Calculated properties

## Cu₃MoSe₄ (#215), substitutional Cl on the Se site (ClSe), on 1 of 16 sublattice sites
PBEsol results
N(E) within ~0.4 eV of E_F: 0.753 states/eV per atom

## Ba₂Cl₂NiO₁₀Te₄ (#2), substitutional As on the O site (AsO) (site 5 of 5), on 1 of 20 sublattice sites
r2SCAN results
a: 5.528 Å
b: 7.864 Å
c: 9.337 Å
mean dopant-site bond length (CN = 2): 2.574 Å
relative change in volume per atom: 4.283 %

## (110) Au₂CuSn₃ surface (#63), 8.3 Å thin film
HSE06 results
remark: doubtful: it includes the strain energy of another functional's geometry
surface energy γ: 0.71 J/m2

## (010) Mg₂O₃Zn surface (#65), 6.4 Å thin film
HSE06 results
calculated band gap E_g: 2.98 eV

## RhSb₂Zr₆ (#157), neutral Zr vacancy defect (VZr) (13-fold site), 27 atoms per supercell, pure elements as reference
r2SCAN+SOC results
remark: doubtful: it includes the strain energy of another functional's geometry
formation energy E_f: 2.89 eV

## Mg2Pd3Sn2 (R3m), neutral Sn vacancy (11-fold site), 28-atom cell
r2SCAN results
avg. 1NN radial relaxation around the defect (+ outward, − inward): -0.025 Å
largest displacement magnitude among host-lattice atoms: 0.223 Å

## CaCuO₂ (#123), substitutional Na on the Cu site (NaCu), on 1 of 8 sublattice sites
PBEsol results
N(E) within ~0.4 eV of E_F: 0.167 states/eV per atom

## (11-20) CSbTi₂ surface (#166), 9.6 Å thin film
vdW-DF-cx results
N(E) within ~0.2 eV of E_F: 0.723 states/eV per atom

## CoNiCu2 (P3m1), (11-20) surface, 5.0 Å film
r2SCAN results
surface energy γ: 2.17 J/m2

## AlCr₃Hf₂ (#166)
HSE06 results
N(E) within ~0.4 eV of E_F: 0.768 states/eV per atom

## ordered Ta₂.₅Nb₀.₅Rh (#115), substitutional Ti on the Nb site (TiNb), on 1 of 4 sublattice sites
HSE06 results
N(E) within ~0.4 eV of E_F: 0.416 states/eV per atom

## Os₂P₁₂Ru (#2)
WC results
remark: doubtful: it includes the strain energy of another functional's geometry
excess enthalpy over a mechanical mixture of P-1 OsP₄ and P-1 RuP₄: 1.124 meV atom⁻¹